Compound, Symmetry, Method, Formation energy [eV per atom]
AlSbSeTe2, R3m, rev-vdW-DF2, -0.34
Cu2MgHfO4, P-3m1, GGA-PBEsol, -1.82